First-principles data

BN (F-43m), Sc on B's site, charge 0, atom: B with 4 N at 1.53 to 1.57 Å, 5.1 Å from the defect / r²SCAN / B Bader charge q (ground state): 2.20 e / shift in the QTAIM atomic charge of B from its value in the defect-free crystal: 0.01 e
m-ZrO$_{2}$, Pb$_\text{Zr}$ center, charge +1, spin 1/2, about C1 symmetry, nucleus: O with 1 Pb at 2.09 Å and 2 Zr at 2.09 to 2.14 Å, 2.73 Å from the atom with the most spin / r2SCAN on HSE06 geometries / C$_{Q}$(¹⁷O): -4.93 MHz / integrated spin magnetization in the atom's Voronoi volume: 0.027 electrons
4H-SiC(0001), with one OH on each top Si atom, ordered monolayer of the aminosilane C16H21NSi (O-H* + R-SiMe2(NMe2) → O-SiMe2R* + HNMe2, R = biphenyl-4-yl), 2.04 molecules per nm², 1 per cell / rev-vdW-DF2 (remark: this kind of calculation missed its lab check; on the hexagonally stacked one of this polytype's two terraces; such tilts were far too large; the reference surface relaxed to a lower form) / chain tilt angle from the surface normal: 54 °
amorphous multicomponent oxide with In, Ga and Zn cations in a mole ratio of 2:3:1, O atom (bonded to 1 In and 2 Ga; 2.88 Å from the defect) at an O vacancy holding two H (charge +2; as one H on metal and a hydroxyl; the missing O was bonded to 1 In and 2 Ga; nearest metals Ga at 1.9 Å, In at 2.1 Å, Ga at 2.5 Å, In at 3.1 Å and Ga at 3.5 Å) / r²SCAN (remark: not checked against measurements; a learned potential made the glass; without the cell's charged background, about 0.2 eV higher per unit of positive charge; with the core hole its sign may differ) / O 1s XPS binding energy shift (initial-state approximation) referenced to the mean of all O sites in the defect-free film: 0.43 eV / initial-state O 1s core-level shift (CLS) from the same atom's binding energy in the pristine structure: 0.33 eV
α-cristobalite SiO$_{2}$(101) with 4.9 Q³ silanols/nm², N atom (in a molecule with no bond to the surface; bonded to 2 C and Zr; one of 4 alike) of intact adsorbed Zr(NEtMe)4, surface concentration Γ = 0.61 nm⁻² / PBEsol ΔSCF on r2SCAN+rVV10 geometries (remark: not checked against measurements; at best metastable, as a reacted form is lower) / N 1s binding energy shift relative to N bonded to 2 C and Zr in gas-phase TEMAZ: 0.25 eV
H in place of one Ru atom 2.1 Å below the Ru(0001) surface, H sits at the side of the vacancy, whose formation is included / RPBE on rescaled rev-vdW-DF2 geometries (remark: the same calculation in rev-vdW-DF2 missed its lab check on pure metals) / replacement energy of Ru by H, with ½ H$_{2}$(g) as the H source and solid Ru as the Ru reservoir: 2.23 eV / segregation energy relative to the equivalent site 4.2 Å below the surface (negative if this site is favored): -0.26 eV
clean Cu(111) surface, band of the C-O stretch of CO bonded to Mo (the higher in wavenumber of 2 such; one mode per cell) at the reacting site after the step Mo(CO)6 → Mo(CO)5* + CO*, cell area 0.9 nm² / rev-vdW-DF2 (remark: the product may have lower forms) / average length of the bonds undergoing the stretching vibration: 1.155 angstrom
second intermediate in the aqueous cleavage of the B-O bond of B(OH)2-OSi(OH)3 (a cluster model of borosilicate glass) by OH⁻, 6 further explicit waters, etchant at 1 mol/L, associative path; at this point: adduct / B3LYP-D4/C-PCM / B–O distance to the leaving group: 1.489 angstrom
CoCl adsorbed on the Si-terminated CoSi$_{2}$(111) surface pre-covered by 9.0 Cl nm⁻², surface cell area 1.12 nm² / rev-vdW-DF2 (remark: the surface itself rearranges; the layer rearranges into a higher form than its reference, and a lower one may exist; may include a further rebuilding of the surface) / net QTAIM charge on the adsorbate: -0.38 e / Δφ on adsorption: -0.23 eV / wavenumber of the stiffest harmonic adsorbate mode: 400 cm^-1
initially bare Si(100), with buckled dimers (p(2×2)), then modified (added HCl: 6.8 per nm²), recoil ejection of Cl from the surface, kick along the outward normal to the Cl atom, which has 1 Cl-Si bond to the surface and is outermost, 1.18 nm² cell at 0 K, one trajectory after a recoil of 4.811 eV, the departing fragment being the kicked atoms with any ligands that hung on them, less any that have broken away / r2SCAN molecular dynamics / Δz of the departing fragment at 10.19 fs: 0.51 angstrom / Δz of the departing fragment at 22.07 fs: 1.04 angstrom / Δz of the departing fragment at 35.23 fs: 1.52 angstrom / Δz of the departing fragment at 57.23 fs: 2.03 angstrom / Δz of the departing fragment at 116.63 fs: 2.51 angstrom / Δz of the departing fragment at 233.23 fs: 3.01 angstrom
the aqueous cleavage of the B-O bond of BF2-OSi(OH)3 (a cluster model of borosilicate glass) by H2F3⁻, 3 further explicit waters, etchant at 1 mol/L, associative path / r2SCAN-D4/SMD//B3LYP-D4 (remark: this method missed its lab check; in ωB97M-V/SMD it lies below a neighboring minimum, so is no barrier from that side) / TS2 free energy referenced to the free reactants (H-transfer step, T = 25 °C): -33.3 kJ mol⁻¹
amorphous HfO2 with 6.7 F per nm², surface Hf atom (bonded to 5 O and F, and to N of the adsorbate; 3.3 Å below the adsorbate-free surface's top heavy atom) beside intact adsorbed Hf(NMe2)4, coverage 0.84 per nm² / PBEsol ΔSCF on r2SCAN+rVV10 geometries (remark: its lab check passed, but had no case like this; one small patch, and a learned potential made the glass; the surface is metastable, as it has a lower form; less sure for a transition metal in a compound) / XPS chemical shift of Hf 4f7/2 from the substrate component: 0.36 eV